DFT results

crystal	symmetry	method	calculated least direct gap [eV]	density [g/cm³]	energy above competing phases [meV/atom]
monoclinic Ba<sub>2</sub>TcO<sub>4</sub>	C2/m, no. 12	HSE06	2.05	5.47	283